Simulation summary

With r²SCAN, we obtain for the (110) surface of Rh3Nb4O14 (P42/mnm) a WF of 5.61 eV. Calculations on the (113) surface of LiCaB9 (P4/mmm) with r²SCAN yield a WF of 4.20 eV.